| Formula | Space group | Method | Remark | Result |
|---|---|---|---|---|
| NbVB2 | Amm2, no. 38 | vdW-DF3-opt1 | - | heat of formation -0.79 eV atom⁻¹ |
| SiPtO4 | P2/m, no. 10 | PBEsol | without LO-TO splitting | highest phonon wavenumber at q = 0 (without LO–TO splitting) 847 cm^-1 |